LDA predicts that Cu₇Ni (space group C2/m, #12) (ε_biax = +1.2% in the (001) plane) has a cell volume per atom of 11 Å3/atom.